Within DFT (PBE), a Ti substitutional on Sc in thortveitite (scandium disilicate) (C2/m) (1-in-10 replacement) is found to have a substitutional energy of 2.37 eV.
Bi substituting for Ta (site 2 of 2) in Ta2NbWC4 (P3m1) (1 in 8) was studied in DFT (PBEsol), where its substitutional energy equals 7.80 eV.
Within DFT (PBE), a Pt substitutional on Pd in PdNiSi2 (palladium nickel silicide) (P21/m) (1-in-8 replacement) is found to have a substitutional energy of -0.37 eV.
Within DFT (PBE), N substituting for O in stishovite (SiO2) (P42/mnm) (1 in 16) (remark: doubtful: it includes the strain energy of another functional's geometry) is found to have a substitutional energy of 4.50 eV.
Within PET-OMat-S+D3(BJ) (machine-learned potential), a Si substitutional on Al (site 1 of 2) in YScAl2N4 (yttrium scandium aluminum nitride) (P2/m) (1-in-8 replacement) is found to have a substitutional energy of 1.91 eV.
N substituting for O (site 2 of 5) in Cd2Zn3O5 (Cm) (1 in 15) was studied in DFT (PBE), where its substitutional energy equals 4.46 eV.
As substituting for S (site 3 of 3) in Mo2S3Se (P3m1) (1 in 12) was studied in DFT-LDA (remark: doubtful: it includes the strain energy of another functional's geometry), where its substitutional energy equals 1.96 eV.
Within rev-vdW-DF2, a Sn substitutional on B (site 1 of 2) in boron nitride (BN) (P-6m2) (1-in-18 replacement) is found to have a substitutional energy of 6.77 eV.
A Sb substitutional on S (site 3 of 3) in TiMoS3Se (P3m1) (1-in-12 replacement) was studied in PBE+D3(BJ), where its substitutional energy equals 2.07 eV.
A Zn substitutional on Si (4-fold site) in CoNiSi4 (cobalt nickel silicide) (R-3m) (1-in-16 replacement) was studied in DFT (PBEsol), where its substitutional energy equals 0.76 eV.
A Te substitutional on S (site 4 of 4) in TaW2MoS8 (tantalum tungsten molybdenum sulfide) (P-6m2) (1-in-24 replacement) was studied in TPSS (remark: doubtful: it includes the strain energy of another functional's geometry), where its substitutional energy equals 1.40 eV.
An In substitutional on Sn (6-fold site) in Zr10Sn7 intermetallic (P-31m) (1-in-14 replacement) was studied in MACE-MPA-0 (machine-learned potential), where its substitutional energy equals 0.70 eV.
A Br substitutional on Se (next to 3 Pt) in SnPt2Se6 (tin platinum selenide) (C2/m) (1-in-18 replacement) was studied in PBE+D3(BJ), where its substitutional energy equals 0.57 eV.
A Ga substitutional on Si in silicon carbide (SiC) (I-4m2) (-1.2% biaxial strain in the (001) plane, 1/16 doping) was studied in SevenNet-0+D3(BJ) (machine-learned potential), where its substitutional energy equals 1.76 eV.
Within DFT (PBE), a Pd substitutional on Ru (next to 8 Al and 2 Co) in Ru2CoCuAl8 intermetallic (P4/mmm) (1-in-8 replacement) is found to have a substitutional energy of 0.37 eV.
Within DFT (PBE), O substituting for N in ScInN2 (R-3m) (under +1.2% of biaxial strain in the (0001) plane ({111} on the underlying cubic axes), 1 in 14) (remark: doubtful: it includes the strain energy of another functional's geometry) is found to have a substitutional energy of -1.61 eV.